v2-sregTM run on LaNiAl4Ge2 (R-3m), +1% biaxial strain in the (0001) plane finished: density of states N(E) averaged over approximately EF ± 0.2 eV = 0.230 states/eV per atom
LDA (VWN) run on MgAg2Cu (I4/mmm) finished: density of states N(E) averaged over approximately EF ± 0.2 eV = 0.297 states/eV per atom, average band velocity magnitude at EF = 12.07 10⁵ m/s
HSE12s run on MgScAuCu (F-43m), on the lattice of MgScIrCu finished: density of states N(E) averaged over approximately EF ± 0.2 eV = 0.450 states/eV per atom, average band velocity magnitude at EF = 7.125 10⁵ m/s
AM05 run on Ta4MoPd (P4/mmm) finished: density of states N(E) averaged over approximately EF ± 0.2 eV = 0.892 states/eV per atom
PBEsol run on TiCu2 (Cmcm) finished: density of states N(E) averaged over approximately EF ± 0.2 eV = 0.541 states/eV per atom
LDA run on Au2AgAl (Cmmm), on the lattice of Au2AgZn finished: density of states N(E) averaged over approximately EF ± 0.2 eV = 0.298 states/eV per atom, average band velocity magnitude at EF = 9.252 10⁵ m/s
AM05 run on YSc3Pd4 (P4/mmm) finished: density of states N(E) averaged over approximately EF ± 0.2 eV = 0.690 states/eV per atom
r2SCAN run on ZrRhNiCu (Pmmm), +4.5% uniaxial strain along [001], other dimensions held finished: density of states N(E) averaged over approximately EF ± 0.2 eV = 0.224 states/eV per atom, average band velocity magnitude at EF = 3.570 10⁵ m/s, E(ε) − E(0) = 21.08 meV per atom, stress along the uniaxial loading direction (positive for tension) = 10.37 GPa